DFT results

Q: What does B3LYP-D4/C-PCM give for the second transition state in the aqueous cleavage of the Cd-Te bond of Cd(OH)(H2O)2-TeH (a cluster model of CdTe) by HCl (3 further explicit waters, etchant at 1 mol/L, its parts already together, a path on which the metal first binds the new group; at this point: Cd-Te breaks)?
A: The Cd-Te distance (bond to the leaving group) is 3.736 Å and the magnitude of the imaginary frequency is 58 cm-1.